Computed values

| crystal | symmetry | system | method | theoretical band gap [eV] | experimental value |
|---|---|---|---|---|---|
| ordered Cd0.2Zn0.8S0.4Se0.6 | No. 160 | under biaxial strain of +1.2% in the (0001) plane | GGA-PBEsol | 1.18 | - |
| Ag3AuTi4Zr4 | No. 107 | - | rVV10 | 0.00 | - |
| Pb3Se4Sn | No. 12 | external pressure of 2 GPa | PBE0 | 0.78 | - |
| CS2 | No. 136 | - | HSE06+D3(BJ) | 3.79 | - |
| CAuClSe | Cmcm | -1.5% biaxial strain in the (010) plane | r2SCAN+rVV10 | 2.14 | - |
| MgHg2Zn3Te6 | Pmm2 | - | HLE17 | 1.04 | - |
| CaIn2O6Si | No. 9 | under biaxial strain of -3.6% in the (001) plane | r²SCAN | 2.92 | - |
| Gd2S3-type Y2O3 | Pnma | -0.8% biaxial strain in the (001) plane | HSE | 4.29 | unstrained Y2O3 (cubic, Ia-3): band gap = 5.6 eV |
| ordered SnS0.2SeTe0.8 | No. 156 | - | HSE06+D3(BJ) | 0.00 | - |
| Na6O7Si2 | No. 13 | +2% equibiaxial strain in (001), other strain components zero | HSE | 4.83 | - |
| FeGaHfPd | No. 119 | +3.6% shear, axes [001] and [110] | HSE | 0.00 | - |
| AlN3Ti4 MAX phase | - | under biaxial strain of +1% in the (10-10) plane | r²SCAN | 0.00 | unstrained AlN3Ti4 (P63/mmc): band gap = 0 eV (a metal, no gap) |
| Al2Fe9In | No. 164 | - | LDA (VWN) | 0.00 | - |
| C4H24Cl2N8NiO8S4 | No. 2 | - | PBEsol+SOC | 1.25 | - |
| CrInPd6 | No. 123 | - | GGA-PBEsol | 0.00 | - |
| Au6Fe2Li | No. 12 | - | r2SCAN+SOC | 0.00 | - |
| Y4Zn3In | R-3m | - | GGA-PBEsol | 0.00 | - |
| TiVRh | P2/c | +3% biaxial strain in the (001) plane | HSE | 0.00 | - |
| AuNiPd6 | No. 123 | ↑↓↑↓ spin stacking of (110) planes | GGA-PBEsol | 0.00 | - |
| InB3N3P | Amm2 | at 2 GPa | HSE | 0.00 | - |
| ordered GaP0.4As0.2Sb0.4 | No. 119 | under biaxial strain of -2% in the (001) plane | HSE | 1.08 | - |
| Ga3Hf2 | No. 63 | ε_[010] = +1.5%, uniaxial | SOGGA | 0.00 | - |
| InGaTeS | R3m | Cm order with 100% unlike pairs | M06-2X | 3.63 | - |
| CrF6Tl | No. 148 | - | HSE | 3.82 | - |